Computed values

LiPd2Sn (Fm-3m), neutral Sn-on-Li antisite, 32-atom cell by r²SCAN => mean outward relaxation of the nearest neighbours around the defect -0.016 Å, largest atomic shift in the host crystal 0.099 Å
L12 Ni3Fe (No. 221), neutral nickel vacancy defect, calculated in a cell of 32 atoms by GGA-PBE => mean outward relaxation of the nearest neighbours around the defect -0.028 Å, largest atomic shift in the host crystal 0.062 Å
orthorhombic W3GeSi5 (No. 42), neutral silicon vacancy defect (next to 1 Ge, 4 Si and 5 W), calculated in a cell of 27 atoms by GGA-PBEsol => mean outward relaxation of the nearest neighbours around the defect -0.013 Å, largest atomic shift in the host crystal 0.143 Å
orthorhombic ordered Hf0.25Zr0.75O2 (No. 25), neutral zirconium vacancy defect (site 2 of 2), calculated in a cell of 24 atoms by GGA-PBE => mean outward relaxation of the nearest neighbours around the defect 0.129 Å, largest atomic shift in the host crystal 0.183 Å
ZrHfCN (R3m), neutral C vacancy, 28-atom cell by GGA-PBE => mean outward relaxation of the nearest neighbours around the defect 0.093 Å, largest atomic shift in the host crystal 0.101 Å
trigonal ordered GaTe0.25Se0.5S0.25 (No. 156), neutral gallium-on-selenium antisite defect (site 1 of 2), calculated in a cell of 32 atoms by PBE+D3(BJ) => mean outward relaxation of the nearest neighbours around the defect 0.105 Å, largest atomic shift in the host crystal 0.138 Å
trigonal ordered InTe0.5Se0.25S0.25 (No. 156), neutral tellurium vacancy defect (site 1 of 2), calculated in a cell of 32 atoms by PBE+D3(BJ) => mean outward relaxation of the nearest neighbours around the defect -0.359 Å, largest atomic shift in the host crystal 0.374 Å
tetragonal CoAgAl2 intermetallic (No. 123), neutral aluminum vacancy defect, calculated in a cell of 32 atoms by GGA-PBEsol => mean outward relaxation of the nearest neighbours around the defect 0.052 Å, largest atomic shift in the host crystal 0.136 Å
monoclinic gallium vanadium telluride GaVTe4 (No. 10), neutral gallium vacancy defect, calculated in a cell of 24 atoms by PBE+D3(BJ) => mean outward relaxation of the nearest neighbours around the defect -0.133 Å, largest atomic shift in the host crystal 0.256 Å
orthorhombic titanium niobium silicide TiNbSi4 (No. 38), neutral titanium-on-niobium antisite defect, calculated in a cell of 30 atoms by GGA-PBE => mean outward relaxation of the nearest neighbours around the defect -0.028 Å, largest atomic shift in the host crystal 0.038 Å
rhombohedral ordered LiTa0.5Nb0.5O3 (No. 146), neutral niobium-on-tantalum antisite defect, calculated in a cell of 40 atoms by GGA-PBEsol => mean outward relaxation of the nearest neighbours around the defect 0.000 Å, largest atomic shift in the host crystal 0.026 Å
ScAl3O6 (P-3m1), neutral Al-on-Sc antisite, 40-atom cell by GGA-PBEsol => mean outward relaxation of the nearest neighbours around the defect -0.131 Å, largest atomic shift in the host crystal 0.135 Å
tetragonal ordered Mg0.5Zn0.5O (No. 123), neutral zinc vacancy defect, calculated in a cell of 32 atoms by GGA-PBEsol => mean outward relaxation of the nearest neighbours around the defect 0.140 Å, largest atomic shift in the host crystal 0.148 Å
B2 YCu, neutral yttrium vacancy defect, calculated in a cell of 32 atoms by r²SCAN => mean outward relaxation of the nearest neighbours around the defect 0.191 Å, largest atomic shift in the host crystal 0.219 Å
tetragonal ZrCuSiAs (No. 129), neutral copper-on-silicon antisite defect, calculated in a cell of 32 atoms by GGA-PBEsol => mean outward relaxation of the nearest neighbours around the defect -0.003 Å, largest atomic shift in the host crystal 0.059 Å
monoclinic NbMo3S4Se4 (No. 6), neutral niobium-on-molybdenum antisite defect (next to 3 S and 3 Se), calculated in a cell of 24 atoms by r2SCAN+D3(BJ) => mean outward relaxation of the nearest neighbours around the defect 0.035 Å, largest atomic shift in the host crystal 0.077 Å
rhombohedral ordered PbS0.5Se0.5 (No. 166), neutral lead vacancy defect, calculated in a cell of 28 atoms by GGA-PBEsol => mean outward relaxation of the nearest neighbours around the defect 0.117 Å, largest atomic shift in the host crystal 0.176 Å
α-NaAlO2 (No. 166), neutral aluminum vacancy defect, calculated in a cell of 52 atoms by GGA-PBE => mean outward relaxation of the nearest neighbours around the defect 0.168 Å, largest atomic shift in the host crystal 0.182 Å
trigonal ordered Sn0.5Ge0.5 (No. 164), neutral tin vacancy defect (next to 4 Ge), calculated in a cell of 32 atoms by r²SCAN => mean outward relaxation of the nearest neighbours around the defect -0.165 Å, largest atomic shift in the host crystal 0.483 Å
trigonal ordered AlAs0.75Sb0.25 (No. 156), neutral arsenic vacancy defect (site 3 of 3), calculated in a cell of 32 atoms by GGA-PBEsol => mean outward relaxation of the nearest neighbours around the defect -0.369 Å, largest atomic shift in the host crystal 1.085 Å
HgZn3S4 (P-4m2), neutral Hg vacancy, under +1.2% of biaxial strain in the (001) plane (on the ordered crystal's own axes), 32-atom cell by GGA-PBEsol => mean outward relaxation of the nearest neighbours around the defect -0.180 Å, largest atomic shift in the host crystal 0.181 Å
orthorhombic Si2N2O (No. 36), neutral oxygen vacancy defect, calculated in a cell of 30 atoms by GGA-PBE => mean outward relaxation of the nearest neighbours around the defect -0.241 Å, largest atomic shift in the host crystal 0.253 Å
trigonal Hf2TiCN2 (No. 156), neutral nitrogen vacancy defect (next to 6 Hf), calculated in a cell of 24 atoms by r²SCAN => mean outward relaxation of the nearest neighbours around the defect 0.023 Å, largest atomic shift in the host crystal 0.029 Å
cubic manganese germanide Mn3Ge (No. 221), neutral manganese vacancy defect, calculated in a cell of 32 atoms by GGA-PBEsol => mean outward relaxation of the nearest neighbours around the defect -0.016 Å, largest atomic shift in the host crystal 0.033 Å
cubic Li2PdAl intermetallic (No. 216), neutral palladium-on-aluminum antisite defect, calculated in a cell of 32 atoms by GGA-PBE => mean outward relaxation of the nearest neighbours around the defect 0.012 Å, largest atomic shift in the host crystal 0.119 Å
ZrTa5C6 (P-3m1), neutral Ta vacancy (site 1 of 3), 48-atom cell by r²SCAN => mean outward relaxation of the nearest neighbours around the defect 0.069 Å, largest atomic shift in the host crystal 0.094 Å
chalcopyrite CuGaSe2 (No. 122), neutral selenium vacancy defect, calculated in a cell of 32 atoms by GGA-PBEsol => mean outward relaxation of the nearest neighbours around the defect 0.063 Å, largest atomic shift in the host crystal 0.640 Å
monoclinic H4SnN2F2 (No. 12), neutral tin vacancy defect, calculated in a cell of 36 atoms by rev-vdW-DF2 (remark: doubtful: the cell, or its vacuum, may be too small for this result) => mean outward relaxation of the nearest neighbours around the defect 0.290 Å, largest atomic shift in the host crystal 1.026 Å
trigonal ordered Mg0.75Hg0.25S0.25Te0.75 (No. 156), neutral sulfur vacancy defect, calculated in a cell of 32 atoms by GGA-PBEsol => mean outward relaxation of the nearest neighbours around the defect -0.056 Å, largest atomic shift in the host crystal 0.577 Å
tetragonal Bi2O2Se (No. 139), neutral selenium-on-bismuth antisite defect, calculated in a cell of 25 atoms by GGA-PBE => mean outward relaxation of the nearest neighbours around the defect 0.004 Å, largest atomic shift in the host crystal 0.350 Å
rhombohedral ordered In0.5Ga0.25Al0.25Sb (No. 160), neutral aluminum vacancy defect, calculated in a cell of 32 atoms by GGA-PBEsol => mean outward relaxation of the nearest neighbours around the defect -0.355 Å, largest atomic shift in the host crystal 0.848 Å
LiInO2 (P4/nmm), neutral In-on-Li antisite, under +1.5% of biaxial strain in the (001) plane (on the ordered crystal's own axes), 32-atom cell by PBE+D3(BJ) => mean outward relaxation of the nearest neighbours around the defect 0.112 Å, largest atomic shift in the host crystal 0.187 Å